Calculated properties

[DFT-r2SCAN] γ-TeO2, (100) facet, slab thickness = 8.6 Å: γ_surf = 0.55 J m⁻²
[WC] Zr3As2 [Pnma, No. 62], (100) facet, slab thickness = 10.5 Å (remark: doubtful: it includes the strain energy of another functional's geometry): γ_surf = 1.66 J m⁻²